Calculated properties

AlN in the flat-layer P6_3/mmc-type hexagonal structure (planarity imposed), with Ga on 4.17% and Y on 4.17% of cation sites, stress-free, one quasi-random Al44Ga2Y2N48 cell by r2SCAN+rVV10 → volume per cation site 20.10 Å³, c/a ratio 1.266
wurtzite-type AlN with zinc substituted on 16.7% and titanium on 16.7% of the cation sites, (0001) film at -3% biaxial strain, one quasi-random Al32Zn8Ti8N48 cell, uniform polarization reversal through the layered hexagonal structure by r2SCAN+rVV10 → volume per cation site (at the transition state) 19.43 Å³, c/a ratio (at the transition state) 1.553, calculated band gap (at the transition state) 1.10 eV
polar orthorhombic (Pca21) Hf0.75Zr0.25O2 with Gd on 6.25% of the cation sites and compensating vacancies on 1.56% of the O sites, stress-free, one quasi-random Hf23Zr7Gd2O63 cell by r2SCAN+rVV10 → volume per cation site 33.74 Å³, mean polar displacement of the anions from their fluorite sites 0.275 Å
ZrO2 in the antipolar orthorhombic phase, space group Pbca (No. 61), clamped to the polar phase's (101) plane at 0% biaxial strain, in its own lowest orientation by r2SCAN+rVV10 → volume per cation site 33.77 Å³, mean in-plane stress (positive if tensile) 1.2 GPa
tetragonal polymorph of Hf0.5Zr0.5O2 (P42/nmc) with 3.12% of its cation sites taken by Sr and 6.25% by Ta, stress-free, one quasi-random Zr15Hf14Ta2SrO64 cell by r2SCAN+rVV10 (remark: the tetragonal cell is distorted, and is tetragonal only on average) → volume per cation site 33.61 Å³
HfO2:(Sc,V) in the polar Pca2₁ phase, on 6.25% and 6.25% of cation sites respectively, stress-free, one quasi-random Hf28Sc2V2O64 cell, uniform polarization reversal with the polar and spacer layers swapping roles by r2SCAN+rVV10 (remark: another path to the same state is lower) → volume per cation site (at the transition state) 34.72 Å³, calculated band gap (at the transition state) 2.44 eV
polar orthorhombic (Pca21) HfO2 with Sr on 6.25% of the cation sites and Mo on 6.25% of the cation sites, stress-free, one quasi-random Hf28Sr2Mo2O64 cell, uniform polarization reversal through the tetragonal structure by r2SCAN+rVV10 → volume per cation site (at the transition state) 34.05 Å³, calculated band gap (at the transition state) 2.48 eV
Hf0.5Zr0.5O2:(Ge,Ce) in the polar Pca2₁ phase, on 6.25% and 6.25% of cation sites respectively, stress-free, one quasi-random Hf14Zr14Ge2Ce2O64 cell, uniform polarization reversal with the polar and spacer layers swapping roles by r2SCAN+rVV10 (remark: the band's highest image may be no saddle; another path to the same state is lower) → volume per cation site (at the transition state) 35.73 Å³, calculated band gap (at the transition state) 2.37 eV
layered hexagonal (held flat) GaN with Gd on 33.3% of the cation sites, clamped to the wurtzite phase's (0001) plane at +2% biaxial strain, one quasi-random Ga32Gd16N48 cell by r2SCAN+rVV10 → volume per cation site 26.58 Å³, c/a ratio 1.466, mean in-plane stress (positive if tensile) -5.7 GPa
antipolar orthorhombic (Pbca) Hf0.5Zr0.5O2 with N on 3.12% of the anion sites and compensating vacancies on 1.56% of the O sites, clamped to the polar phase's (111) plane at +2% biaxial strain, in its own lowest orientation, one quasi-random Hf16Zr16O61N2 cell by r2SCAN+rVV10 → volume per cation site 34.24 Å³, mean in-plane stress (positive if tensile) 8.1 GPa
polar orthorhombic ZrO2 with Sn substituting for 6.25% of the cations, (001) film at -2% biaxial strain, one quasi-random Zr30Sn2O64 cell, lowest unconstrained path found for polarization reversal in 32 formula units by r2SCAN+rVV10 → volume per cation site (at the transition state) 32.99 Å³, calculated band gap (at the transition state) 4.35 eV
tetragonal (P42/nmc) phase of ZrO2 with cation-site Y on 3.12% of cation sites and anion-site H on 1.56% of anion sites, stress-free, one quasi-random Zr31YO63H cell by r2SCAN+rVV10 → volume per cation site 33.67 Å³